Simulation summary

| Compound | Space group | Case | Functional | Remark | Result |
|---|---|---|---|---|---|
| Si4C3Sn | Cm | - | GFN1-xTB (tight binding) | - | electronic DOS in a window of about ±0.4 eV centered on the Fermi energy 0.121 states/eV per atom |
| monoclinic OsK$_{2}$Cs$_{2}$O$_{4}$ | C2/m, no. 12 | - | r2SCAN+D3(BJ) | - | max. atomic spin moment m$_{s}$ 0.951 Bohr magnetons |
| MoO3 | Pnna | neutral Li interstitial, 32-atom cell, Mo-rich | r2SCAN meta-GGA | - | formation energy E$_{f}$ -2.51 eV |
| Nb$_{2}$CSSe | - | neutral selenium-site vacancy (VSe) in a sheet, 35-atom host supercell | DFT (PBEsol) | doubtful | E$_{vac}$ − E$_{F}$ 5.04 eV |